Calculated properties

We ran transition-state theory on ωB97M-V//PBE0-D3(BJ) on the gas-phase reaction Y(iPr-amd)3 + H2O → Y(OH)(iPr-amd)2 + HiPr-amd (iPr-amd: N,N'-diisopropylacetamidinato) (remark: not checked against measurements; the saddle lies below the separated products; the reactants first form a complex; the barrier from the reactants' complex may be much higher) and found that its log10 k_eff (s⁻¹) per molecule at 100 Pa co-reactant pressure and 200 °C is 4.9, its log10 k_eff (s⁻¹) per molecule at 100 Pa co-reactant pressure and 300 °C is 5.6 and its log10 k_eff (s⁻¹) per molecule at 100 Pa co-reactant pressure and 400 °C is 5.0. When the gas-phase reaction SiH3(NiPr2) + NH3 → SiH2(NH2)(NiPr2) + H2 is calculated with transition-state theory on ωB97M-V//PBE0-D3(BJ) (remark: not checked against measurements; the barrier from the reactants' complex may be much higher), the log10 k_eff (s⁻¹) per molecule at 100 Pa co-reactant pressure and 200 °C is -15.4, the log10 k_eff (s⁻¹) per molecule at 100 Pa co-reactant pressure and 300 °C is -12.4 and the log10 k_eff (s⁻¹) per molecule at 100 Pa co-reactant pressure and 400 °C is -10.3.